triclinic KI₃Br₃ (space group P1) / r2SCAN+rVV10 / net magnetization: 0.0 Bohr magnetons per atom
KCa4(BO3)3 (space group Ama2) / DFT-PBEsol / net magnetization: 0.0 Bohr magnetons per atom
hexagonal MgRbHF₂ (space group P6₃/mmc) / r2SCAN+rVV10 / net magnetization: 0.0 Bohr magnetons per atom
monoclinic Al₂Be₃Na₂F₁₄ (space group P2₁/m) / r2SCAN+rVV10 / net magnetization: 0.0 Bohr magnetons per atom
Heusler InPd₂Lu / DFT-PBEsol / net magnetization: 0.0 Bohr magnetons per atom
HoVO4 (space group I41/a) / DFT (r2SCAN) (remark: 4f moments left out) / net magnetization: 0.0 Bohr magnetons per atom
AgZn3 (space group P63/mmc) / DFT (r2SCAN) / net magnetization: 0.0 Bohr magnetons per atom
hexagonal Hg₃Li₃Na₂ (space group P6₃/mcm) / r2SCAN+rVV10 / net magnetization: 0.0 Bohr magnetons per atom
rhombohedral Pt₄Th₃ (space group R-3) / DFT (r2SCAN) / net magnetization: 0.0 Bohr magnetons per atom
trigonal TiCs₂F₆ (space group P-3m1) / DFT (r2SCAN) / net magnetization: 0.0 Bohr magnetons per atom
orthorhombic Be₂CaBN₃ (space group Amm2) / r2SCAN+rVV10 / net magnetization: 0.0 Bohr magnetons per atom
SrCoGe (space group P4/nmm) / r2SCAN+rVV10 / net magnetization: 0.0 Bohr magnetons per atom
cubic InScCs₂Br₆ (space group Fm-3m) / r2SCAN+rVV10 / net magnetization: 0.0 Bohr magnetons per atom
orthorhombic PdBaO₂ (space group Cmcm) / r2SCAN+rVV10 / net magnetization: 0.0 Bohr magnetons per atom
Li2Si3O7 (space group Cmc21) / r2SCAN+rVV10 / net magnetization: 0.0 Bohr magnetons per atom
ScBH (space group R-3m) / r2SCAN+rVV10 / net magnetization: 0.0 Bohr magnetons per atom
trigonal K₃H (space group P-3m1) / r2SCAN+rVV10 / net magnetization: 0.0 Bohr magnetons per atom
orthorhombic Nb₂CaSrO₆ (space group Pmn2₁) / DFT (r2SCAN) / net magnetization: 0.0 Bohr magnetons per atom
Zr2AsPo2 (space group R-3m) / r2SCAN+rVV10 / net magnetization: 0.0 Bohr magnetons per atom
cubic AlCu₂Mg (space group Fm-3m) / DFT-PBEsol / net magnetization: 0.0 Bohr magnetons per atom
Pb9As4S15 (space group R3m) / r2SCAN+rVV10 / net magnetization: 0.0 Bohr magnetons per atom
Bi2TeCl (space group R-3m) / optB88-vdW / net magnetization: 0.0 Bohr magnetons per atom
monoclinic ReTa₂SbS₆ (space group C2/m) / optB86b-vdW / net magnetization: 0.0 Bohr magnetons per atom
triclinic Te₂O₃F₂ (space group P-1) / r2SCAN+D4 / net magnetization: 0.0 Bohr magnetons per atom